Task: estimate the r2SCAN+rVV10 shifted to the HSE06 gap result for C12H9BrCl3NO [P-1].
Answer: refractive index at 589 nm (at 19° from a) 1.72, refractive index at 589 nm (at 34° from b) 1.82 and refractive index at 589 nm (at 37° from c) 1.98

Task: estimate the r2SCAN meta-GGA result for Mg2NiRh2PdZn2 [No. 115].
Answer: states at the Fermi level per eV per atom of its element (Ni 3d) 0.62, states at the Fermi level per eV per atom of its element (Rh 4d) 0.57, states at the Fermi level per eV per atom of its element (Pd 4d) 0.23 and states at the Fermi level per eV per atom of its element (Zn 3d) 0.010

Task: estimate the r2SCAN+rVV10 result for Ac3ONSe2 [No. 12].
Answer: volume 26.2 Å³/atom

Q: What does r2SCAN meta-GGA give for Ba4LaTa10O30 [No. 44]?
A: The formation energy is -3.28 eV/atom.

Task: estimate the r2SCAN+rVV10 result for Li2CdSnBr6 [R3].
Answer: hole mass (in the ab plane) 2.3 m_e and hole mass (along c) 4.1 m_e

Task: estimate the r2SCAN meta-GGA result for InSn [No. 11].
Answer: states at the Fermi level per eV per atom of its element (In 5s) 0.075, states at the Fermi level per eV per atom of its element (In 5p) 0.38, states at the Fermi level per eV per atom of its element (Sn 5s) 0.062 and states at the Fermi level per eV per atom of its element (Sn 5p) 0.42

Task: estimate the r2SCAN shifted to the HSE06 gap result for Ce2YTiN5 [No. 36].
Answer: calculated onset above band gap 0.13 eV, onset of direct absorption at 10 per μm 2.55 eV, direct absorption at 589 nm 0.00 per μm and efficiency of an ideal solar cell 0.5 μm thick by direct absorption 14.2 %

Task: estimate the r2SCAN meta-GGA result for RbHg3F9 [P6/mmm].
Answer: mean Bader basin volume (Rb) 33.5 Å³, mean Bader basin volume (Hg) 16.6 Å³ and mean Bader basin volume (F) 17.1 Å³